[GGA-PBEsol] SrTiO3 (space group Amm2), -1% biaxial strain in the (010) plane (remark: doubtful): strain energy E_s = 2.911 meV atom⁻¹, average of the two in-plane principal stresses (tension taken as positive) = -4.050 GPa
[GGA-PBE] tetragonal K2TaNbO6 (space group P4/mmm), under biaxial strain of -1% in the (001) plane: strain energy E_s = 3.593 meV atom⁻¹, average of the two in-plane principal stresses (tension taken as positive) = -4.693 GPa
[PET-MAD-S 1.6 (machine-learned potential)] monoclinic InGaO3 (space group Cm), under biaxial strain of -2.4% in the (010) plane: strain energy E_s = 11.91 meV atom⁻¹, average of the two in-plane principal stresses (tension taken as positive) = -6.608 GPa
[MACE-MPA-0 (machine-learned potential)] orthorhombic Fe3Ga3N4Cl4 (space group Imm2), under biaxial strain of +0.8% in the (001) plane: strain energy E_s = 0.757 meV atom⁻¹, average of the two in-plane principal stresses (tension taken as positive) = 0.980 GPa
[GGA-PBEsol] rhombohedral GeSi3 (space group R3m), under biaxial strain of -1.2% in the (0001) plane: strain energy E_s = 3.951 meV atom⁻¹, average of the two in-plane principal stresses (tension taken as positive) = -2.568 GPa
[GGA-PBE] Ga2SiO5 (space group Pnnm), +0.5% biaxial strain in the (010) plane: strain energy E_s = 0.399 meV atom⁻¹, average of the two in-plane principal stresses (tension taken as positive) = 1.144 GPa
[PET-OMat-S (machine-learned potential)] orthorhombic ZnGeN2 (space group Pna21), -1.5% biaxial strain in the (100) plane, other dimensions held: strain energy E_s = 6.691 meV atom⁻¹, average of the two in-plane principal stresses (tension taken as positive) = -6.278 GPa
[GGA-PBEsol] CdSeMoO6, ultrathin sheet, under an in-plane biaxial strain of -3%: strain energy E_s = 13.99 meV atom⁻¹, mean in-plane stress (σ_xx + σ_yy)/2 (negative in compression) = -4.602 N/m
[GGA-PBEsol] chalcopyrite magnesium silicon nitride (space group I-42d), uniaxial [001] strain of +0.8%: strain energy E_s = 0.168 meV atom⁻¹, stress along the uniaxial loading direction (positive for tension) = 0.633 GPa
[GFN1-xTB (tight binding)] WMoS4, ultrathin sheet, under an in-plane biaxial strain of +1%: strain energy E_s = 2.295 meV atom⁻¹, mean in-plane stress (σ_xx + σ_yy)/2 (negative in compression) = 1.184 N/m
[PET-OMAD-S (machine-learned potential)] rhombohedral BeMg3Hg3S7 (space group R3m), under biaxial strain of +0.5% in the (0001) plane: strain energy E_s = 0.297 meV atom⁻¹, average of the two in-plane principal stresses (tension taken as positive) = 0.423 GPa
[SevenNet-0 (machine-learned potential)] orthorhombic Ba3ZrSn2O9 (space group Cmmm), (001) biaxial strain, ε_∥ = -2.25%, ε_⊥ = 0: strain energy E_s = 17.40 meV atom⁻¹, average of the two in-plane principal stresses (tension taken as positive) = -8.784 GPa
[MACE-MPA-0 (machine-learned potential)] orthorhombic MoAg (space group Cmmm), uniaxial [100] strain of -1.2%: strain energy E_s = 0.192 meV atom⁻¹, stress along the uniaxial loading direction (positive for tension) = -0.298 GPa
[PET-OMat-S (machine-learned potential)] Al5As4Sb (space group R3m), +0.8% uniaxial strain along [0001]: strain energy E_s = 0.592 meV atom⁻¹, stress along the uniaxial loading direction (positive for tension) = 0.938 GPa
[DFT-LDA] monoclinic Pb6SeS5 (space group C2/m), (010) biaxial strain, ε_∥ = +1.5%, ε_⊥ = 0: strain energy E_s = 4.694 meV atom⁻¹, average of the two in-plane principal stresses (tension taken as positive) = 2.019 GPa
[PET-OMAD-S+D3(BJ) (machine-learned potential)] trigonal Cd3HgTe4 (space group P3m1), (0001) biaxial strain, ε_∥ = +1%, ε_⊥ = 0: strain energy E_s = 2.061 meV atom⁻¹, average of the two in-plane principal stresses (tension taken as positive) = 0.972 GPa